Computed values

r2SCAN meta-GGA predicts that SrVOSe2 [C2/m, no. 12] has a PDOS(E_F) of strontium 4d orbitals per eV per atom of Sr of 0.020, a PDOS(E_F) of vanadium 3d orbitals per eV per atom of V of 0.79, a PDOS(E_F) of oxygen 2p orbitals per eV per atom of O of 0.025 and a PDOS(E_F) of selenium 4p orbitals per eV per atom of Se of 0.26.

r2SCAN+rVV10 shifted to the HSE06 gap predicts that YBiSe3 [R3m, no. 160] has a refractive index in the long-wavelength limit of 3.19, an ε_∞ of 10.1, an index of refraction n for 589 nm light of 3.93, a long-wavelength refractive-index anisotropy of 0.182, a birefringence Δn at 589 nm of 0.498 and an energy at which direct absorption first reaches 1 per micrometre of 1.70 eV.